Calculated properties

r2SCAN predicts that an O atom (bonded to 2 In and 1 Ga; 3.74 Å from the defect) at interstitial H (charge -1; as H on metal; nearest metals Ga at 1.6 Å, In at 2.1 Å, In at 2.7 Å, Zn at 3.3 Å and In at 3.4 Å) in am-InGaZnO$_4$ (remark: not checked against measurements; a learned potential made the glass; usually not the lowest form at this charge; without the cell's charged background, about 0.2 eV higher per unit of positive charge; with the core hole its sign may differ) has an initial-state O 1s binding-energy shift (relative to its element's mean in the defect-free film) of -0.37 eV and an initial-state O 1s binding-energy shift (relative to the same atom without the defect) of -0.17 eV.